Relaxed structures from a DFT study of Si on C's site near the interface of SiO2 on the polar faces of 4H-SiC (model 3)

They can include metastable forms and reference structures, such as a clean host or a free molecule. Learned potentials proposed many of the starting structures, and made any amorphous part.

A periodic cell (C90H8O62Si120), relaxed in HSE06:
280
Lattice="11.0972 0 0 -0.4268 11.089 0 -0.2774 0.1456 26.3739" pbc="T T T"
C 4.122 4.496 0.613
C 3.28 7.485 0.594
C 0.038 0.059 0.744
C 8.033 0.793 0.672
C 5.029 1.529 0.701
C 1.958 2.187 0.746
C 10.13 3.017 0.73
C 7.134 3.769 0.68
C 1.156 5.225 0.747
C 5.51 9.649 0.68
C 9.298 5.971 0.794
C 6.314 6.714 0.762
C 0.335 8.176 0.791
C 8.514 8.987 0.815
C 2.411 10.415 0.825
Si 3.714 2.753 1.24
Si 9.773 1.269 1.275
Si 6.737 2.031 1.31
Si 0.728 3.501 1.338
Si 8.849 4.247 1.323
Si 5.849 4.986 1.306
Si 2.867 5.742 1.27
Si 8.031 7.21 1.345
Si 5.015 7.944 1.305
Si 4.186 10.888 1.279
Si -0.103 6.46 1.369
Si 2.031 8.662 1.371
Si 10.231 9.451 1.406
Si 7.177 10.188 1.369
Si 1.626 0.547 1.617
C 9.73 1.279 3.196
C 6.727 2.025 3.196
C 3.722 2.764 3.163
C 0.748 3.502 3.227
C 8.855 4.24 3.213
C 5.859 4.984 3.192
C 2.885 5.734 3.177
C -0.096 6.463 3.249
C 8.017 7.221 3.227
C 5.01 7.945 3.197
C 7.166 10.167 3.237
C 4.168 10.891 3.192
C 2.041 8.67 3.256
C 10.178 9.43 3.28
C 1.615 0.546 3.406
Si 6.3 0.301 3.841
Si 8.44 2.512 3.831
Si 5.436 3.259 3.813
Si 2.459 4.005 3.825
Si 7.577 5.479 3.831
Si 4.583 6.218 3.828
Si 6.724 8.436 3.842
Si 3.344 1.05 3.88
Si 0.312 1.796 3.9
Si 10.566 4.74 3.856
Si 1.612 6.948 3.867
Si 9.727 7.7 3.873
Si 3.743 9.173 3.856
Si 0.768 9.89 3.939
Si 8.88 10.656 3.867
C 6.3 0.297 5.731
C 8.437 2.515 5.726
C 5.442 3.259 5.709
C 2.463 4.004 5.726
C 10.574 4.743 5.746
C 7.579 5.479 5.723
C 4.587 6.22 5.722
C 6.722 8.431 5.731
C 3.739 9.177 5.747
C 3.329 1.047 5.762
C 0.322 1.79 5.777
C 1.613 6.955 5.758
C 9.72 7.699 5.761
C 0.761 9.905 5.81
C 8.87 10.651 5.756
Si 6.722 2.026 6.338
Si 8.866 4.247 6.346
Si 5.868 4.987 6.336
Si 1.612 0.557 6.397
Si 9.715 1.289 6.373
Si 3.741 2.775 6.358
Si 0.759 3.516 6.375
Si 2.888 5.724 6.371
Si -0.096 6.469 6.38
Si 8.008 7.204 6.356
Si 5.015 7.94 6.358
Si 2.04 8.674 6.401
Si 10.144 9.418 6.403
Si 7.156 10.151 6.358
Si 4.171 10.897 6.375
C 9.718 1.285 8.245
C 6.718 2.022 8.217
C 3.733 2.771 8.236
C 8.876 4.252 8.225
C 5.867 4.987 8.218
C 8.012 7.206 8.237
C 5.012 7.939 8.242
C 7.157 10.143 8.241
C 1.606 0.559 8.29
C 0.764 3.514 8.26
C 2.883 5.727 8.264
C -0.093 6.481 8.267
C 2.033 8.682 8.286
C 10.145 9.423 8.291
C 4.161 10.894 8.255
Si 8.008 0.787 8.838
Si 7.162 3.756 8.818
Si 6.306 6.715 8.85
Si 10.989 0.061 8.917
Si 5.001 1.538 8.862
Si 2.042 2.288 8.913
Si 10.151 3.008 8.863
Si 4.16 4.482 8.869
Si 1.17 5.239 8.899
Si 9.296 5.984 8.87
Si 3.309 7.453 8.903
Si 0.329 8.2 8.936
Si 8.441 8.918 8.905
Si 5.445 9.662 8.869
Si 2.456 10.406 8.912
C 8 0.778 10.7
C 4.99 1.533 10.745
C 10.157 2.998 10.741
C 7.173 3.757 10.677
C 6.311 6.717 10.724
C 10.979 0.07 10.824
C 2.046 2.292 10.823
C 4.159 4.473 10.755
C 1.154 5.242 10.794
C 9.309 5.992 10.753
C 3.304 7.461 10.805
C 8.448 8.909 10.815
C 5.443 9.657 10.751
C 2.449 10.41 10.809
C 0.331 8.218 10.857
Si 6.721 2.027 11.253
Si 8.891 4.253 11.298
Si 5.884 4.984 11.282
Si 1.599 0.567 11.431
Si 9.661 1.299 11.393
Si 0.745 3.513 11.424
Si 2.879 5.712 11.372
Si 8.008 7.164 11.42
Si 5.032 7.928 11.377
Si 7.155 10.155 11.355
Si 4.169 10.889 11.382
Si 3.758 2.77 11.478
Si -0.101 6.493 11.457
Si 2.039 8.701 11.496
Si 10.137 9.446 11.498
C 6.72 2.007 13.057
C 8.951 4.255 13.123
C 5.933 4.963 13.088
C 5.083 7.94 13.249
C 7.153 10.156 13.22
C 1.586 0.615 13.315
C 9.586 1.303 13.298
C 0.686 3.476 13.318
C 7.981 7.124 13.344
C 4.197 10.859 13.27
C -0.151 6.531 13.367
C 2.046 8.797 13.442
C 3.814 2.703 13.471
C 10.127 9.479 13.455
Si 6.325 0.352 13.743
Si 2.866 5.689 13.693
Si 0.182 1.773 13.831
Si 8.292 2.653 13.819
Si 6.763 8.436 13.819
Si 3.362 0.965 13.93
Si 5.667 3.295 13.878
Si 10.542 4.773 13.898
Si 7.585 5.245 13.866
Si 4.956 6.223 13.966
Si 9.635 7.709 13.993
Si 3.855 9.153 13.967
Si 0.765 10.04 14.044
Si 8.766 10.694 13.97
Si 2.332 3.628 14.214
Si 1.393 7.223 14.2
C 7.201 3.711 15.08
O 6.439 0.596 15.356
O -0.048 1.746 15.442
O 6.748 8.44 15.446
O 10.319 4.846 15.537
O 5.45 6.047 15.528
H 9.6 7.681 15.471
O 3.364 0.776 15.56
O 4.22 9.117 15.602
O 8.449 10.749 15.604
O 0.944 10.219 15.69
O 1.985 3.31 15.806
O 1.236 7.464 15.832
H 7.225 3.701 16.164
Si 7.11 11.177 16.428
Si 5.582 8.838 16.493
Si 0.841 2.431 16.59
Si 1.916 11.162 16.601
O 3.251 6.168 16.906
Si 4.842 6.184 17.013
Si 10.613 4.819 17.125
Si 1.807 6.789 17.189
O 6.287 10.059 17.284
O 1.521 1.23 17.402
O 7.908 1.269 17.447
O -0.157 3.283 17.529
O 5.315 7.64 17.549
O 0.859 5.567 17.557
O 2.712 10.451 17.803
O 5.326 4.956 17.912
O 9.459 5.551 17.995
O 1.865 7.701 18.52
Si 7.573 1.719 18.941
O 6.967 3.217 18.947
Si 5.662 4.123 19.245
Si 2.586 10.494 19.418
Si 9.644 6.256 19.457
O 10.529 7.626 19.464
O 6.518 0.721 19.674
O 4.431 3.17 19.673
O 8.956 1.679 19.783
Si 0.934 8.166 19.772
O 1.178 9.775 19.839
O 3.844 9.597 19.92
O 3.059 0.909 20.042
O 8.166 6.64 19.958
O 10.391 5.15 20.386
O 5.992 5.188 20.411
O 5.888 7.846 20.505
Si 3.82 2.144 20.777
Si 6.789 6.54 20.789
Si 4.792 8.914 21.034
O 1.356 7.601 21.234
Si 6.273 0.594 21.282
Si 9.032 1.695 21.39
O 5 1.497 21.677
O 5.609 10.144 21.719
O 2.9 3.004 21.782
O 9.42 3.17 21.874
Si 10.356 4.477 21.853
O 10.096 0.641 21.983
O 7.583 1.24 21.975
O 3.831 8.109 22.045
O 2.814 5.672 22.106
Si 2.496 7.25 22.326
O 7.163 6.42 22.359
O 0.702 4.136 22.454
Si 2.301 4.232 22.64
O 9.661 5.541 22.825
O 8.78 9.622 23.27
Si 8.269 6.004 23.447
Si 9.506 11.061 23.438
O 2.046 7.576 23.881
O -0.121 11.066 24.106
O 2.709 4.181 24.221
O 8.681 7.279 24.328
Si 8.081 8.744 24.434
O 9.019 0.815 24.457
O 7.733 4.934 24.498
O 6.475 8.639 24.528
O 5.269 4.098 24.624
O 7.169 2.44 24.67
O 3.982 9.097 24.695
O 5.951 11.116 24.68
O 4.098 6.39 24.773
Si 3.919 4.81 25.121
Si 3.194 7.719 25.068
Si 7.593 0.995 25.194
Si 6.755 3.877 25.203
Si 5.397 9.679 25.202
Si 0.824 0.407 25.564
O 1.368 1.975 25.72
O 8.553 9.432 25.807
O 1.743 10.562 25.792
H 4.758 1.659 25.977
H 9.887 3.186 26.007
H 0.826 5.364 26.023
H 6.053 6.86 26.042
H 9.055 6.134 26.08
H 0.056 8.332 26.068

A periodic cell (C90H8O62Si120), relaxed in HSE06:
280
Lattice="11.0972 0 0 -0.4268 11.089 0 -0.2774 0.1456 26.3739" pbc="T T T"
C 4.119 4.496 0.615
C 3.276 7.485 0.598
C 0.035 0.059 0.748
C 8.03 0.792 0.675
C 5.026 1.529 0.704
C 1.954 2.187 0.749
C 10.127 3.017 0.734
C 7.132 3.769 0.683
C 1.153 5.225 0.75
C 5.507 9.648 0.684
C 9.295 5.971 0.798
C 6.311 6.714 0.766
C 0.332 8.176 0.794
C 8.51 8.987 0.818
C 2.408 10.415 0.829
Si 3.71 2.753 1.243
Si 9.769 1.268 1.278
Si 6.734 2.031 1.313
Si 0.725 3.501 1.342
Si 8.847 4.247 1.327
Si 5.846 4.985 1.309
Si 2.864 5.742 1.273
Si 8.028 7.209 1.349
Si 5.011 7.944 1.308
Si 4.183 10.888 1.283
Si -0.106 6.46 1.373
Si 2.027 8.662 1.375
Si 10.228 9.451 1.409
Si 7.173 10.187 1.372
Si 1.623 0.547 1.621
C 9.727 1.279 3.199
C 6.724 2.025 3.199
C 3.718 2.764 3.166
C 0.745 3.502 3.231
C 8.852 4.24 3.217
C 5.856 4.983 3.196
C 2.882 5.733 3.18
C 8.014 7.22 3.23
C 5.006 7.944 3.2
C 7.163 10.167 3.241
C 4.164 10.891 3.195
C -0.099 6.463 3.253
C 2.037 8.67 3.259
C 10.175 9.43 3.283
C 1.611 0.546 3.409
Si 6.297 0.301 3.845
Si 8.436 2.512 3.835
Si 5.433 3.258 3.817
Si 2.456 4.005 3.828
Si 7.574 5.479 3.835
Si 4.58 6.218 3.831
Si 6.721 8.435 3.846
Si 3.341 1.05 3.883
Si 0.309 1.796 3.904
Si 10.563 4.739 3.859
Si 1.608 6.947 3.871
Si 9.723 7.7 3.877
Si 3.74 9.173 3.859
Si 0.765 9.89 3.943
Si 8.877 10.656 3.87
C 6.296 0.297 5.735
C 8.434 2.515 5.73
C 5.438 3.259 5.713
C 2.46 4.004 5.729
C 10.571 4.743 5.75
C 7.576 5.478 5.727
C 4.583 6.22 5.725
C 6.719 8.431 5.735
C 3.326 1.047 5.766
C 0.319 1.79 5.78
C 1.609 6.955 5.761
C 9.717 7.699 5.764
C 3.736 9.177 5.751
C 0.758 9.905 5.813
C 8.866 10.651 5.759
Si 6.719 2.026 6.341
Si 8.863 4.247 6.35
Si 5.864 4.986 6.34
Si 1.609 0.557 6.401
Si 9.711 1.289 6.376
Si 3.738 2.775 6.362
Si 0.756 3.516 6.378
Si 2.885 5.724 6.374
Si -0.099 6.469 6.383
Si 8.005 7.203 6.36
Si 5.012 7.94 6.362
Si 2.037 8.674 6.404
Si 10.14 9.418 6.407
Si 7.153 10.151 6.361
Si 4.168 10.897 6.378
C 9.715 1.285 8.248
C 6.715 2.022 8.22
C 3.729 2.771 8.239
C 8.873 4.252 8.228
C 5.863 4.987 8.222
C 8.009 7.206 8.241
C 5.009 7.939 8.245
C 7.154 10.143 8.245
C 1.603 0.559 8.294
C 0.761 3.514 8.263
C 2.88 5.727 8.267
C -0.096 6.481 8.27
C 2.029 8.682 8.289
C 10.141 9.423 8.295
C 4.157 10.894 8.258
Si 8.005 0.787 8.841
Si 7.158 3.756 8.822
Si 10.986 0.061 8.921
Si 4.998 1.538 8.865
Si 2.038 2.288 8.916
Si 10.148 3.008 8.867
Si 4.157 4.482 8.872
Si 1.166 5.239 8.902
Si 9.293 5.984 8.873
Si 6.302 6.715 8.854
Si 3.306 7.454 8.907
Si 0.326 8.2 8.94
Si 8.438 8.918 8.908
Si 5.442 9.662 8.873
Si 2.453 10.406 8.916
C 7.997 0.778 10.704
C 4.987 1.534 10.749
C 10.153 2.998 10.744
C 7.169 3.757 10.681
C 6.308 6.717 10.728
C 10.976 0.07 10.827
C 2.042 2.292 10.827
C 4.156 4.473 10.759
C 1.151 5.242 10.797
C 9.306 5.992 10.756
C 3.3 7.461 10.809
C 8.445 8.909 10.818
C 5.44 9.657 10.754
C 2.446 10.41 10.813
C 0.328 8.218 10.86
Si 6.718 2.027 11.256
Si 8.888 4.253 11.301
Si 5.881 4.984 11.285
Si 1.596 0.567 11.435
Si 9.657 1.299 11.396
Si 0.741 3.513 11.428
Si 2.875 5.712 11.376
Si 8.005 7.164 11.424
Si 5.028 7.928 11.38
Si 7.152 10.155 11.358
Si 4.166 10.889 11.385
Si 3.754 2.77 11.481
Si -0.105 6.493 11.46
Si 2.036 8.702 11.499
Si 10.134 9.446 11.501
C 6.717 2.007 13.06
C 8.947 4.255 13.126
C 5.93 4.963 13.092
C 7.149 10.156 13.224
C 1.583 0.615 13.319
C 9.583 1.303 13.302
C 0.682 3.476 13.322
C 7.978 7.124 13.347
C 5.08 7.94 13.253
C 4.193 10.859 13.273
C -0.155 6.531 13.371
C 2.042 8.797 13.445
C 3.811 2.703 13.474
C 10.123 9.479 13.459
Si 6.322 0.352 13.746
Si 2.863 5.689 13.697
Si 0.178 1.774 13.835
Si 8.289 2.653 13.823
Si 6.76 8.437 13.822
Si 3.359 0.965 13.933
Si 5.664 3.295 13.881
Si 10.538 4.774 13.902
Si 7.582 5.245 13.869
Si 4.953 6.224 13.969
Si 9.632 7.71 13.996
Si 3.852 9.153 13.97
Si 0.761 10.04 14.047
Si 8.762 10.694 13.974
Si 2.328 3.629 14.217
Si 1.389 7.223 14.203
C 7.198 3.711 15.084
O 6.437 0.597 15.36
O -0.051 1.746 15.445
O 6.745 8.441 15.45
O 10.314 4.846 15.541
O 5.448 6.047 15.532
H 9.596 7.681 15.474
O 3.361 0.776 15.564
O 4.217 9.118 15.605
O 8.446 10.748 15.608
O 0.941 10.219 15.693
O 1.982 3.31 15.809
O 1.231 7.465 15.834
H 7.221 3.702 16.168
Si 7.108 11.177 16.432
Si 5.578 8.838 16.497
Si 0.838 2.431 16.593
Si 1.913 11.162 16.605
O 3.247 6.17 16.906
Si 4.838 6.185 17.016
Si 10.61 4.818 17.129
Si 1.803 6.79 17.191
O 6.283 10.06 17.288
O 1.518 1.23 17.406
O 7.907 1.268 17.451
O -0.161 3.283 17.532
O 0.856 5.566 17.558
O 5.311 7.64 17.552
O 2.709 10.451 17.806
O 5.32 4.956 17.915
O 9.456 5.551 17.999
O 1.861 7.7 18.523
Si 7.57 1.721 18.944
O 6.963 3.218 18.947
Si 5.658 4.123 19.247
Si 2.585 10.493 19.422
Si 9.642 6.255 19.461
O 10.525 7.625 19.468
O 6.516 0.722 19.678
O 4.428 3.168 19.674
O 8.953 1.683 19.787
Si 0.931 8.165 19.776
O 1.176 9.774 19.843
O 3.843 9.596 19.923
O 3.056 0.907 20.045
O 8.164 6.636 19.965
O 10.391 5.148 20.389
O 5.987 5.187 20.413
O 5.887 7.845 20.513
Si 3.817 2.144 20.779
Si 6.786 6.537 20.795
Si 4.79 8.914 21.038
O 1.353 7.6 21.237
Si 6.27 0.595 21.285
Si 9.028 1.698 21.395
O 4.997 1.498 21.68
O 5.607 10.145 21.722
O 2.897 3.005 21.784
O 9.417 3.173 21.88
Si 10.355 4.478 21.856
O 10.092 0.642 21.987
O 7.58 1.242 21.979
O 3.827 8.111 22.049
O 2.812 5.673 22.111
Si 2.492 7.25 22.33
O 7.158 6.412 22.365
O 0.701 4.136 22.458
Si 2.3 4.232 22.643
O 9.662 5.546 22.826
O 8.773 9.623 23.274
Si 9.501 11.061 23.442
Si 8.269 6.002 23.451
O 2.041 7.577 23.884
O -0.126 11.065 24.11
O 2.71 4.179 24.223
O 8.675 7.278 24.331
Si 8.075 8.744 24.438
O 9.015 0.817 24.461
O 7.742 4.927 24.502
O 6.469 8.637 24.532
O 5.272 4.108 24.626
O 7.159 2.438 24.674
O 3.977 9.098 24.699
O 5.949 11.114 24.683
O 4.093 6.393 24.777
Si 3.918 4.812 25.124
Si 3.189 7.72 25.072
Si 7.589 0.994 25.198
Si 6.755 3.878 25.207
Si 5.393 9.678 25.205
Si 0.82 0.407 25.568
O 1.364 1.975 25.723
O 8.548 9.432 25.811
O 1.739 10.562 25.796
H 4.755 1.659 25.98
H 9.884 3.187 26.01
H 0.822 5.364 26.026
H 6.049 6.86 26.046
H 9.051 6.134 26.084
H 0.053 8.332 26.072

A periodic cell (C90H8O62Si120, charge +1, net moment 1 μB), relaxed in HSE06:
280
Lattice="11.0972 0 0 -0.4268 11.089 0 -0.2774 0.1456 26.3739" pbc="T T T"
C 4.12 4.494 0.614
C 3.275 7.483 0.602
C 0.035 0.056 0.75
C 8.029 0.789 0.677
C 5.026 1.527 0.705
C 1.954 2.184 0.75
C 10.127 3.014 0.735
C 7.132 3.766 0.684
C 5.506 9.646 0.686
C 1.152 5.222 0.751
C 9.294 5.969 0.8
C 6.31 6.711 0.768
C 0.331 8.174 0.796
C 8.509 8.985 0.82
C 2.408 10.413 0.832
Si 3.71 2.751 1.239
Si 9.768 1.265 1.276
Si 6.734 2.028 1.311
Si 0.724 3.498 1.339
Si 8.846 4.244 1.325
Si 5.846 4.982 1.306
Si 2.864 5.739 1.271
Si 8.027 7.207 1.348
Si 5.011 7.942 1.308
Si 4.183 10.885 1.281
Si -0.107 6.457 1.371
Si 2.026 8.66 1.375
Si 10.227 9.449 1.407
Si 7.172 10.185 1.372
Si 1.622 0.545 1.621
C 9.726 1.277 3.201
C 6.724 2.022 3.201
C 3.718 2.761 3.167
C 0.744 3.499 3.232
C 8.851 4.237 3.219
C 5.856 4.981 3.197
C 2.881 5.731 3.181
C 8.013 7.218 3.232
C 5.006 7.942 3.203
C 7.162 10.165 3.243
C 4.164 10.889 3.197
C -0.1 6.461 3.255
C 2.036 8.668 3.262
C 10.174 9.428 3.285
C 1.61 0.544 3.412
Si 6.296 0.299 3.842
Si 8.435 2.51 3.832
Si 5.433 3.256 3.813
Si 2.455 4.002 3.824
Si 7.573 5.476 3.831
Si 4.58 6.216 3.827
Si 6.72 8.434 3.844
Si 3.341 1.048 3.879
Si 0.307 1.793 3.9
Si 10.562 4.737 3.856
Si 1.608 6.945 3.867
Si 9.723 7.698 3.873
Si 3.739 9.171 3.856
Si 0.764 9.887 3.94
Si 8.876 10.654 3.868
C 6.296 0.295 5.738
C 8.433 2.513 5.733
C 5.437 3.257 5.714
C 2.459 4.001 5.729
C 7.576 5.477 5.729
C 4.583 6.218 5.726
C 6.719 8.429 5.737
C 3.325 1.044 5.767
C 0.317 1.787 5.782
C 10.569 4.74 5.751
C 1.608 6.953 5.762
C 9.716 7.697 5.766
C 3.736 9.175 5.753
C 0.756 9.903 5.815
C 8.865 10.649 5.762
Si 6.718 2.024 6.338
Si 8.861 4.244 6.346
Si 5.864 4.985 6.333
Si 1.607 0.554 6.395
Si 9.71 1.286 6.373
Si 3.737 2.772 6.354
Si 0.754 3.512 6.371
Si 2.884 5.722 6.365
Si -0.1 6.467 6.375
Si 8.004 7.202 6.356
Si 5.013 7.938 6.356
Si 2.036 8.672 6.397
Si 10.139 9.416 6.402
Si 7.152 10.15 6.358
Si 4.167 10.895 6.374
C 6.713 2.022 8.225
C 3.727 2.767 8.238
C 8.87 4.25 8.232
C 5.863 4.987 8.222
C 8.009 7.204 8.244
C 5.01 7.938 8.247
C 7.153 10.142 8.249
C 1.601 0.555 8.297
C 9.713 1.282 8.252
C 0.757 3.509 8.262
C 2.879 5.725 8.266
C -0.098 6.479 8.27
C 2.028 8.68 8.29
C 10.14 9.42 8.298
C 4.156 10.893 8.261
Si 8.001 0.786 8.84
Si 7.156 3.755 8.818
Si 6.303 6.714 8.849
Si 10.984 0.059 8.917
Si 4.996 1.537 8.861
Si 2.036 2.284 8.909
Si 10.144 3.005 8.862
Si 4.158 4.478 8.855
Si 1.162 5.233 8.885
Si 9.293 5.981 8.868
Si 3.308 7.454 8.892
Si 0.325 8.197 8.931
Si 8.437 8.917 8.905
Si 5.441 9.663 8.869
Si 2.452 10.403 8.91
C 7.991 0.78 10.708
C 10.147 2.996 10.746
C 7.163 3.76 10.686
C 4.157 4.469 10.748
C 6.31 6.719 10.732
C 10.973 0.067 10.832
C 4.98 1.536 10.752
C 2.037 2.289 10.829
C 1.147 5.233 10.787
C 9.308 5.99 10.761
C 3.304 7.46 10.803
C 8.444 8.909 10.824
C 5.438 9.66 10.758
C 2.445 10.406 10.818
C 0.329 8.213 10.864
Si 6.711 2.029 11.256
Si 8.882 4.251 11.297
Si 5.875 4.989 11.28
Si 2.873 5.708 11.32
Si 1.593 0.561 11.43
Si 9.651 1.296 11.394
Si 0.733 3.504 11.419
Si -0.097 6.485 11.444
Si 8.009 7.165 11.419
Si 5.032 7.932 11.371
Si 7.15 10.156 11.357
Si 4.164 10.893 11.384
Si 3.746 2.773 11.471
Si 2.039 8.694 11.484
Si 10.134 9.442 11.496
C 6.703 2.016 13.065
C 8.927 4.256 13.127
C 5.894 4.973 13.098
C 7.149 10.159 13.228
C 1.583 0.605 13.321
C 9.571 1.299 13.305
C 0.662 3.461 13.322
C 5.09 7.957 13.251
C 4.19 10.879 13.28
C -0.118 6.501 13.376
C 7.993 7.117 13.355
C 2.067 8.772 13.45
C 3.796 2.733 13.484
C 10.13 9.47 13.466
Si 2.866 5.659 13.626
Si 6.323 0.36 13.757
Si 0.162 1.756 13.841
Si 8.273 2.654 13.83
Si 6.774 8.446 13.833
Si 3.347 0.976 13.947
Si 5.651 3.303 13.895
Si 10.514 4.752 13.917
Si 7.568 5.25 13.881
Si 4.955 6.269 13.98
Si 9.642 7.712 14.015
Si 3.87 9.175 13.983
Si 8.758 10.694 13.983
Si 0.757 10.038 14.064
Si 2.276 3.62 14.237
Si 1.366 7.255 14.237
C 7.181 3.719 15.091
O 6.446 0.602 15.367
O -0.056 1.731 15.449
O 10.293 4.842 15.548
O 5.404 6.047 15.535
H 9.63 7.666 15.492
O 6.746 8.421 15.457
O 3.347 0.787 15.573
O 4.229 9.123 15.611
O 8.448 10.739 15.613
O 0.951 10.205 15.701
O 1.95 3.318 15.823
O 1.273 7.436 15.851
H 7.202 3.712 16.175
Si 7.542 0.092 16.446
Si 5.587 8.835 16.512
Si 0.812 2.422 16.611
Si 1.912 11.161 16.623
O 3.248 6.136 16.947
Si 4.839 6.175 17.044
Si 10.582 4.812 17.145
Si 1.81 6.759 17.238
O 6.293 10.057 17.291
O 1.504 1.225 17.413
O 7.918 1.272 17.457
O -0.198 3.272 17.535
O 0.842 5.545 17.556
O 5.308 7.637 17.558
O 2.71 10.447 17.813
O 5.353 4.946 17.913
O 9.439 5.562 18.002
O 1.854 7.683 18.548
Si 7.583 1.716 18.958
O 6.979 3.215 18.957
Si 5.67 4.113 19.259
Si 2.586 10.49 19.435
Si 9.629 6.258 19.476
O 10.516 7.627 19.469
O 6.524 0.715 19.678
O 4.434 3.159 19.663
O 8.967 1.674 19.792
Si 0.917 8.166 19.799
O 1.172 9.772 19.842
O 3.843 9.591 19.924
O 3.055 0.908 20.043
O 8.152 6.638 19.975
O 10.387 5.143 20.381
O 5.983 5.181 20.421
O 5.873 7.835 20.523
Si 3.82 2.144 20.779
Si 6.777 6.533 20.812
Si 4.784 8.911 21.05
Si 6.275 0.591 21.289
O 1.334 7.604 21.257
Si 9.036 1.694 21.403
O 5 1.496 21.674
O 5.606 10.142 21.724
O 2.902 3.013 21.775
O 9.417 3.173 21.88
Si 10.356 4.477 21.856
O 10.097 0.638 21.993
O 7.583 1.241 21.979
O 2.805 5.679 22.111
O 3.81 8.12 22.056
Si 2.481 7.253 22.344
O 7.153 6.404 22.378
O 0.702 4.133 22.452
Si 2.301 4.234 22.642
O 9.664 5.555 22.815
O 8.769 9.619 23.276
Si 9.501 11.055 23.447
Si 8.274 5.997 23.456
O 2.032 7.577 23.897
O -0.126 11.056 24.113
O 2.715 4.177 24.22
O 8.675 7.274 24.338
Si 8.073 8.739 24.44
O 9.016 0.817 24.462
O 7.763 4.911 24.503
O 6.467 8.629 24.535
O 5.28 4.121 24.622
O 7.147 2.43 24.676
O 3.973 9.098 24.702
O 5.95 11.106 24.682
O 4.088 6.395 24.778
Si 3.921 4.813 25.121
Si 3.185 7.721 25.077
Si 7.588 0.989 25.197
Si 6.759 3.875 25.205
Si 5.393 9.673 25.206
Si 0.821 0.403 25.568
O 1.364 1.972 25.725
O 8.545 9.431 25.812
O 1.74 10.558 25.799
H 4.755 1.656 25.981
H 9.883 3.184 26.011
H 0.822 5.362 26.027
H 6.049 6.859 26.047
H 9.05 6.133 26.086
H 0.053 8.33 26.073
